Calculated properties

monoclinic HfO2(001) after amination to coverages of 3.8 nm⁻² bridging NH2 and 3.8 nm⁻² bridging OH, reaction O-H* + Hf(NMe2)4 → O-Hf(NMe2)3* + HNMe2 (Hf(NMe2)4 = tetrakis(dimethylamido)hafnium), 1.06 nm² cell, gas at 10 Pa; transition-state theory on ωB97M-V//r2SCAN+rVV10 (remark: r2SCAN+rVV10 missed its lab check on sticking probabilities; a lower path may exist; crowded by its periodic images; the slab has a lower form); Arrhenius activation energy of the reaction from the adsorbed state (250 °C): 0.35 eV; log10 of the rate constant of the reaction from the adsorbed state in s⁻¹ (250 °C): 10.7; log10 of the reverse rate constant in s⁻¹ (250 °C): 11.4; log10 of the reaction probability per collision (250 °C): 0.0
bare (111) face of copper, reaction Ru(EtCp)2 → C14H17Ru* + H* (by C-H scission; Ru(EtCp)2 = bis(ethylcyclopentadienyl)ruthenium) at a full inhibitor layer of 1,2-ethanedithiol (bound by ethanedithiol → C2H5S2* + ½ H2; 6.1 per nm²), less one molecule per cell,, 1.48 nm² cell, gas at 10 Pa; transition-state theory on r2SCAN+rVV10 (remark: not checked against measurements; the inhibitors move aside, over an unknown barrier; the reference layer relaxed to a lower form; with estimated vibrations); Arrhenius activation energy of the reaction from the adsorbed state (250 °C): 1.58 eV; log10 of the prefactor of the reaction from the adsorbed state in s⁻¹ (250 °C): 13.9; log10 of the rate constant of the reaction from the adsorbed state in s⁻¹ (250 °C): -1.3; log10 of the reverse rate constant in s⁻¹ (250 °C): 9.7; log10 of the reaction probability per collision (250 °C): -12.6